DFT results

Na$_{2}$Si$_{2}$O$_{5}$ in the amorphous state, reaction Na-O + H2O → Na-OH + H-O of one molecule with one Na-O bond, single typical site, bond length 2.23 Å, first shell of target Na: 5 O, of leaving O: 1 Si and 3 Na, angles to the bond at O: 97°, 97°, 134° by r²SCAN+rVV10 (remark: not checked against measurements; a learned potential made the glass; other bonds change too; the search is unsure in glasses with a metal) → energy of the pre-reaction complex relative to the gas-phase molecule and the bare glass -1.09 eV
F_O defect in amorphous InGaZnO$_{4}$, O site, original bond lengths Zn–O 1.97 Å, Ga–O 2.01 Å, In–O 2.11 and 2.54 Å by HSE06 (relaxed in HSE06) (remark: a learned potential made the glass; not checked against measurements; one site in one model) → O-vacancy filling reaction energy vs. ½F$_{2}$ (q$_{empty}$ = 0, q$_{filled}$ = +1, E$_{F}$ at CBM, favorable below zero) -4.45 eV, O-vacancy filling reaction energy vs. ½F$_{2}$ (q$_{empty}$ = +2, q$_{filled}$ = +1, E$_{F}$ at CBM, favorable below zero) -4.96 eV